Calculated properties

## Ru [P6₃/mmc], atomic F_ads on the (0001) face, unreconstructed, with the A step (close-packed, with a square microfacet), on the vicinal (01-19) surface with terraces 10.5 Å wide on average, between A and B steps in turn, one F per 8.1 Å of step, with F at the step, bonded to 1 Ru of the step's edge
PBEsol results
height relative to the unrelaxed step edge: 1.55 Å
lateral distance from the unrelaxed step edge (positive towards the lower terrace): 0.91 Å
minimum F-Ru distance: 1.89 Å

## Pt [Fm3̄m], atomic O_ads on the (111) face, unreconstructed, with the B step (close-packed, with a triangular microfacet), on the vicinal (332) surface with terraces 12.8 Å wide, one O per 8.3 Å of step, with O at the step, in an hcp hollow, bonded to 1 Pt of the step's edge and 2 Pt of the terrace
PBEsol results
height relative to the unrelaxed step edge: 1.22 Å
lateral distance from the unrelaxed step edge (positive towards the lower terrace): -1.65 Å
minimum O-Pt distance: 2.02 Å

## Cu [Fm-3m], adsorbed atomic F on the (111) surface, unreconstructed, with the A step (close-packed, with a square microfacet), on the vicinal (557) surface with terraces 12.4 Å wide, one F per 7.6 Å of step, with F at the step, in an fcc hollow, bonded to 1 Cu of the terrace and 2 Cu of the step's foot
PBEsol results
height relative to the unrelaxed step edge: -0.53 Å
lateral distance from the unrelaxed step edge (positive towards the lower terrace): 2.34 Å
minimum F-Cu distance: 2.05 Å

## Ni [Fm3̄m], foreign Cd atom on the (111) crystal face, unreconstructed, with the A step (close-packed, with a square microfacet), on the vicinal (557) surface with terraces 12.0 Å wide, one Cd per 7.3 Å of step, with Cd in place of a step-edge Ni atom
PBEsol results
height relative to the unrelaxed step edge: 0.32 Å
lateral distance from the unrelaxed step edge (positive towards the lower terrace): 0.21 Å
minimum Cd-Ni distance: 2.57 Å

## Rh [Fm3̄m], foreign Ni atom on the (111) crystal face, unreconstructed, with the B step (close-packed, with a triangular microfacet), on the vicinal (332) surface with terraces 12.3 Å wide, one Ni per 8.0 Å of step, with Ni in place of a step-edge Rh atom
PBEsol results
height relative to the unrelaxed step edge: -0.20 Å
lateral distance from the unrelaxed step edge (positive towards the lower terrace): -0.16 Å
minimum Ni-Rh distance: 2.45 Å

## Mo [Im3̄m], foreign Sn atom on the (110) crystal face, unreconstructed, with the step along [1-11], on the vicinal (5 4 -1) surface with terraces 11.5 Å wide, one Sn per 8.1 Å of step, with Sn in place of a step-edge Mo atom
PBEsol results
height relative to the unrelaxed step edge: 0.22 Å
lateral distance from the unrelaxed step edge (positive towards the lower terrace): 0.10 Å
minimum Sn-Mo distance: 2.77 Å

## Ag [Fm-3m], adsorbed atomic Cl on the (111) surface, unreconstructed, with the B step (close-packed, with a triangular microfacet), on the vicinal (332) surface with terraces 13.2 Å wide, one Cl per 8.6 Å of step, with Cl at the step, bonded to 2 Ag of the step's edge
PBEsol results
height relative to the unrelaxed step edge: 1.73 Å
lateral distance from the unrelaxed step edge (positive towards the lower terrace): 0.73 Å
minimum Cl-Ag distance: 2.46 Å

## Pd [Fm3̄m], foreign Cd atom on the (111) crystal face, unreconstructed, with the A step (close-packed, with a square microfacet), on the vicinal (557) surface with terraces 13.4 Å wide, one Cd per 8.2 Å of step, with Cd in place of a top-layer Pd atom at the step's foot
PBEsol results
height relative to the unrelaxed step edge: -1.96 Å
lateral distance from the unrelaxed step edge (positive towards the lower terrace): 1.65 Å
minimum Cd-Pd distance: 2.72 Å